Computed values

HfTi4MoSi4 (space group P4/m)
functional: vdW-DF-C09
remark: doubtful: it includes the strain energy of another functional's geometry
formation energy referenced to the P4/m phases of Hf5MoSi4 and Ti5MoSi4: 22.29 meV atom⁻¹